{"compound": "hexagonal BN with four C impurities occupying positions (0,0) and (1,2) of the boron sublattice and (1,1) and (1,2) of the nitrogen sublattice", "method": "r2SCAN Berry phase and orbital centroids", "Stark dipole Δμ [D]": 17.8}